DFT results

Calculations on trigonal InGeTe3 [P-31m] with derived from G0W0@r²SCAN yield a calculated G₀W₀ gap of 1.15 eV.

Calculations on tetragonal Pb2ThO4 [I4/mmm] with DD-r²SCANH with spin-orbit coupling yield a calculated bandgap energy of 3.19 eV.

Calculations on tetragonal W2ReOs4BeB2 [P4/mbm] with time-dependent r²SCAN yield an energy loss at the strongest EEL peak by time-dependent density functional theory of 28.4 eV.

Calculations on rhombohedral AlTi4N5 [R3m] with r2SCAN yield a formation energy of -1.83 eV/atom.